Simulation summary

PBE+D3(BJ) gives a sheet of ordered In0.5Ga0.5Se (R3m, rhombohedral) (1-layer) a cleavage energy Ecl of 0.3 J m⁻².

DFT (PBE) predicts that PdRu3 (111) (Pm-3m, cubic) (13.1 Å slab) (remark: doubtful: it includes the strain energy of another functional's geometry) has a surface energy per unit area of 2.0 J m⁻².

r2SCAN meta-GGA predicts that B33 ZrNi (010) (19.7 Å slab) has a calculated band gap of 0.0 eV. In experiments on bulk ZrNi (CrB type, Cmcm), the band gap is 0 eV (a metal, no gap).

DFT (PBE) gives ZrSiC2 (11-20) (R3m, rhombohedral) (9.9 Å slab) (remark: doubtful: it includes the strain energy of another functional's geometry) a surface energy per unit area of 1.3 J m⁻².